1. c-elemental silicon, interstitial C atom neighboring Sb on a lattice site, charge 0, Cs symmetry, local vibrational mode: the 3rd highest of 3, mostly of atoms other than the defect's C: DFT (r2SCAN) harmonic wavenumber 531 cm-1, harmonic wavenumber (64-site cell, one k-point) 541 cm-1
2. the reaction CCCC* → 2 C2* on Si-terminated TaSi2(10-12): rev-vdW-DF2 (remark: not checked against measurements) reaction energy (each species adsorbed separately) 0.97 eV
3. TaF⁺ + O + 2e⁻ channel in electron ionization of gaseous TaOF: r2SCAN-D4//ωB97X-D3(BJ) (remark: not checked against measurements) thermochemical threshold energy at 0 K 15.61 eV
4. the gas-phase dissociative ionization e⁻ + IrH2Cl2 → IrH2Cl⁺ + Cl + 2 e⁻: PBE0-D3(BJ)//ωB97X-D3(BJ) (remark: not checked against measurements) thermochemical threshold energy at 0 K 12.54 eV